DFT results

monoclinic ScIn₂N₃ (Cc), Pb-on-In substitution (Pb(In)) (site 2 of 2), 1 in 12; PET-OMat-S (machine-learned potential); substitution energy 1.73 eV
hexagonal HfZrCS (P6̄m2), P-on-S substitution (P(S)) (next to 6 Hf), 1 in 8; HSE06; substitution energy 0.72 eV
TaPd2 (Immm), Mn substituting for Pd, 1 in 18; PBEsol; substitution energy 1.36 eV
hexagonal aluminum diboride (P6/mmm), Pd-on-Al substitution (Pd(Al)), 1 in 24; r2SCAN (remark: doubtful); substitution energy 0.56 eV
tetragonal AuAg₂Sn (I4̄m2), In-on-Ag substitution (In(Ag)) (site 1 of 2), 1 in 16; optB88-vdW (remark: doubtful: it includes the strain energy of another functional's geometry); substitution energy 0.51 eV
rhombohedral AcCd₂BiO₆ (R3), Ga-on-Cd substitution (Ga(Cd)) (site 2 of 2), 1 in 6; HSE06 (remark: doubtful: it includes the strain energy of another functional's geometry); substitution energy -1.64 eV
AgInZrTe3 (P-1), As substituting for Te (3-fold site), 1 in 18; r²SCAN-L (remark: doubtful: it includes the strain energy of another functional's geometry); substitution energy 0.62 eV
orthorhombic Y₂CuO₄ (Cmce), Zr-on-Y substitution (Zr(Y)), 1 in 8; HSE06; substitution energy -1.25 eV
cubic Ba₂NiBiO₆ (Fm3̄m), Mn-on-Ni substitution (Mn(Ni)), 1 in 4; r2SCAN; substitution energy -3.80 eV
tetragonal V₈W (I4/mmm), Mn-on-vanadium substitution (Mn(V)) (14-fold site), 1 in 24; PBEsol; substitution energy -0.60 eV
orthorhombic Ba₅Ge₂Bi (Fmmm), As-on-Ge substitution (As(Ge)), 1 in 8; PET-OMat-S (machine-learned potential); substitution energy -1.11 eV
A15 triniobium tin (Pm3̄n), Sb-on-Sn substitution (Sb(Sn)), 1 in 8; r2SCAN; substitution energy -0.54 eV
rhombohedral Sr₃MoO₆ (R3̄), Sc-on-Sr substitution (Sc(Sr)), 1 in 12; HSE06; substitution energy -1.13 eV
trigonal Hf₃Zr₃AuSb₂ (P31m), As-on-Sb substitution (As(Sb)), 1 in 6; MS0 (remark: doubtful: it includes the strain energy of another functional's geometry); substitution energy -0.47 eV
phenacite-type germanium(IV) nitride, Pt-on-Ge substitution (Pt(Ge)), 1 in 12; PBEsol; substitution energy 4.78 eV
tetragonal iron disilicide, Li-on-Fe substitution (Li(Fe)), 1 in 8; LDA (remark: doubtful: it includes the strain energy of another functional's geometry); substitution energy 1.71 eV
orthorhombic Pd₁₃In₃ (Amm2), Ga-on-In substitution (Ga(In)) (next to 1 In and 11 Pd), 1 in 6; SevenNet-0 (machine-learned potential); substitution energy -0.35 eV
ScFe4Ga (F-43m), Cu substituting for Fe, 1 in 16; BEEF-vdW (remark: doubtful: it includes the strain energy of another functional's geometry); substitution energy 0.26 eV
LaScGa6 (P4/mmm), Al substituting for Ga (next to 8 Ga, 2 La and 2 Sc), 1 in 24; PBEsol; substitution energy 0.19 eV
tetragonal In₂AsSb (P4/nmm), S-on-As substitution (S(As)), 1 in 8; r2SCAN; substitution energy -0.46 eV
In3Se4 (R-3m), Mg substituting for In (3-fold site), 1 in 12; r2SCAN (remark: doubtful: it includes the strain energy of another functional's geometry); substitution energy -1.33 eV
tetragonal Cd₂Hg₅Te₇ (I4̄m2), Zn-on-Hg substitution (Zn(Hg)) (site 1 of 3), 1 in 10; HSE06; substitution energy -0.64 eV
cubic FePd₇ (Fm3̄m), Ni-on-Fe substitution (Ni(Fe)), 1 in 4; MACE-MPA-0 (machine-learned potential); substitution energy 0.47 eV
rhombohedral Ti₄VC₂N₃ (R3m), Sn-on-Ti substitution (Sn(Ti)) (site 1 of 4), 1 in 16; PBEsol; substitution energy 6.78 eV
LiZnPO4 (I-4), Sn substituting for P, 1 in 5; HSE06 (remark: doubtful: it includes the strain energy of another functional's geometry); substitution energy 8.26 eV
trigonal HgZn₃Se₄ (P3m1), Li-on-Hg substitution (Li(Hg)), 1 in 4; MACE-MPA-0 (machine-learned potential); substitution energy -1.66 eV
fluorite-type cobalt disilicide, Cd-on-Co substitution (Cd(Co)), 1 in 16; r2SCAN; substitution energy 3.76 eV
epsilon-iron monosilicide (P2₁3), Cd-on-Fe substitution (Cd(Fe)), 1 in 32; LDA (remark: doubtful: it includes the strain energy of another functional's geometry); substitution energy 3.81 eV
trigonal Cd₂ZnSe₃ (P31m), S-on-Se substitution (S(Se)) (next to 3 Cd and 1 Zn), 1 in 18; HSE06 (remark: doubtful: it includes the strain energy of another functional's geometry); substitution energy -0.05 eV
orthorhombic Co₃Ni₃Si₄ (Pmm2), Au-on-Ni substitution (Au(Ni)) (next to 2 Co, 3 Ni and 6 Si), 1 in 12; HSE06 (remark: doubtful: it includes the strain energy of another functional's geometry); substitution energy 1.01 eV
tetragonal Ca₅GaGe₂ (I4/mcm), In-on-Ge substitution (In(Ge)), 1 in 8; r2SCAN; substitution energy 0.92 eV
monoclinic Bi₂Se₃O₁₀ (C2/c), Te-on-Se substitution (Te(Se)) (4-fold site), 1 in 6; r²SCAN+rVV10; substitution energy 0.17 eV